Computed values

Formula	Symmetry	System	Theory	Remark	Result
silicon nitride wet-etch step in which aqueous H3O⁺ breaks the Si-N bond of the model cluster Si(NH2)2F-NH2 by acid hydrolysis	-	3 further explicit waters, etchant at 1 mol/L, associative path	PBE0-D3(BJ)/SMD//B3LYP-D4	this method missed its lab check	reactant-complex free energy at 25 °C, referenced to the free reactants -11.2 kJ mol⁻¹; free energy of the Si–O bond-forming transition state TS1 relative to the isolated reactants at 25 °C 4.0 kJ mol⁻¹; relative Gibbs energy of intermediate 1 (adduct, 25 °C, separated reactants = 0) -24.8 kJ mol⁻¹; second-intermediate free energy referenced to the free reactants (adduct, 25 °C) -25.0 kJ mol⁻¹; Gibbs free energy of the third intermediate (adduct) relative to the separated reactants at 25 °C -22.1 kJ mol⁻¹; free energy of the adduct INT4 relative to the isolated reactants at 25 °C -83.7 kJ mol⁻¹
CrB-type ScSi(110), Si termination, smooth bare surface	-	cut with its top layer 0.60 Å above the next (Si) layer, primitive surface cell	LAK + Boltzmann transport	the same calculation in r2SCAN missed its lab check on pure metals	1 − p, with p the Fuchs specularity parameter (0 for specular reflection) 0.665; Δρ·d per surface, thick-film limit, averaged over current directions 17.45 μΩ cm nm; resistivity size-effect coefficient per surface, Δρ × t, thick-film limit, transport along [001] 1.37 μΩ cm nm; resistivity size-effect coefficient per surface, Δρ × t, thick-film limit, transport along [1-10] 33.61 μΩ cm nm; pre-relaxation diffuseness 1 - p of electron scattering (0 if perfectly specular) 0.664; resistivity increase due to surface scattering times film thickness, per surface, for thick films with specularity set to zero 26.24 μΩ cm nm
the gas-phase reaction [ZnH(OEt)]2 → 2 ZnH(OEt)	-	-	a collision-limit estimate on ωB97M(2)//PBE0-D3(BJ)	not checked against measurements	upper-limit estimate of log10(k_∞ / s⁻¹) at T = 200 °C 0.4; upper-limit estimate of log10(k_∞ / s⁻¹) at T = 300 °C 3.7; upper-limit estimate of log10(k_∞ / s⁻¹) at T = 400 °C 5.9
c-BN	-	Mo(i)	DD-RSH-CAM	a lower state may be missing; this method missed its lab check	lowest value of q among the stable charge states -2 e
reaction H2* → 2 H* on Ru/Si-terminated CsCl-type RuSi(110)	-	-	harmonic transition-state theory on r2SCAN+rVV10//rev-vdW-DF2	the same calculation in rev-vdW-DF2 missed its lab check on barriers	log10 k_fwd (s⁻¹) at 200 °C 12.7; log10 k_fwd (s⁻¹) at 300 °C 12.8; log10 k_fwd (s⁻¹) at 400 °C 12.8; log10 of the site-normalized backward rate constant in s⁻¹ at unit coverages, 300 °C 11.5; log10 γ at 300 °C, γ = reaction probability per gas-surface collision 0.0
isolated neutral Tc–Sb diatomic system	-	lowest electronic state found, relative to the separate atoms	scalar-relativistic Hartree-Fock	not checked against measurements	pair interaction energy at an interatomic distance of 1.4 Å 54.10 eV; pair interaction energy at an interatomic distance of 1.5 Å 36.42 eV; pair interaction energy at an interatomic distance of 1.6 Å 24.60 eV; pair interaction energy at an interatomic distance of 1.8 Å 11.30 eV; pair interaction energy at an interatomic distance of 2 Å 4.846 eV; pair interaction energy at an interatomic distance of 2.2 Å 1.845 eV
clean (110) surface of molybdenum	-	reaction MoO2(acac)2 → MoO(acac)2* + O* (MoO2(acac)2 = bis(acetylacetonato)dioxomolybdenum) at a full inhibitor layer of acetic acid (bound by AcOH → C2H3O* + O* + ½ H2; 3.9 per nm²), 1.54 nm² cell, gas at 10 Pa	transition-state theory on optB88-vdW//r2SCAN+rVV10	not checked against measurements; other bonds change too; the product can fall back, so it assumes a further step that takes 1 s; with estimated vibrations	lg(r_net / s⁻¹) per site, competing pathways excluded, T = 150 °C 3.7; lg(r_net / s⁻¹) per site, competing pathways excluded, T = 250 °C 3.0; lg(r_net / s⁻¹) per site, competing pathways excluded, T = 350 °C 2.5
zinc-blende AlP	-	C(i)	r2SCAN with HSE06 band edges	a lower state may be missing	ZPL energy for electron capture by the +1 charge state 1.39 eV; relaxation energy for electron capture in charge state +1 0.31 eV; average phonon energy for electron capture in charge state +1 66 meV; Huang–Rhys factor (lower bound) for electron capture in the +1 charge state 4.6; classical barrier for nonradiative electron capture in the +1 charge state 0.95 eV; emission linewidth at 300 K for electron capture by the +1 charge state 0.36 eV
atomic H adsorbed on α-cristobalite SiO2(101) with 2.4 OSiMe3 and 2.4 OH per nm²	-	coverage 0.61 per nm²	r2SCAN+rVV10	one of several forms of this termination; at best metastable, as a reacted form is lower in r2SCAN+rVV10	net atoms-in-molecules (Bader) charge on the adsorbate 0.02 e; vacuum level shift upon adsorption 0.00 eV; adsorbate spin magnetic moment from Hirshfeld partitioning (absolute value) 0.81 μB
Gd-doped tetragonal (P42/nmc) ZrO2 with Gd on 6.25% of cation sites and compensating vacancies on 1.56% of O sites	-	clamped to the polar phase's (111) plane at -3% biaxial strain, in its own lowest orientation, one quasi-random Zr30Gd2O63 cell	r2SCAN+rVV10	the tetragonal cell is distorted, and is tetragonal only on average	average Bader charge of Gd 2.22 e; average Bader charge of Zr 2.68 e; average Bader charge of O -1.35 e
Cu	No. 225	brittle cleavage on a (111) plane containing an interstitial helium layer, 4.52 He per nm² or 1 per 4 primitive cells of the plane, neutral cell, cut between atomic planes 2.06 Å apart	r2SCAN+rVV10 on r2SCAN geometries	not checked against measurements; the guests' form in the crystal is probably only metastable	change in unrelaxed cleavage energy per He atom with respect to the pristine crystal -2.43 eV; maximum traction under rigid separation (estimated at the r2SCAN peak-traction opening) 10.1 GPa; peak traction change Δσ_max/σ_max,0 relative to the pure crystal (estimated at the r²SCAN peak opening) -57.9 %
anatase TiO2 with 2 Y for Ti and 2 interstitial H in 8 formula units	-	lowest arrangement found, stress-free, space group P1, the ideal anatase cell's axes a ≤ b, single domain at 0 K and fixed strain	r2SCAN+rVV10 with PBEsol's Born charges and ε∞	this method missed its lab check; the anatase cell is partly reconstructed	mean static dielectric constant ε_0 36.9; ε_a(0) 55.7; zero-frequency dielectric constant for E ∥ b 24.7; static permittivity ε_c 30.2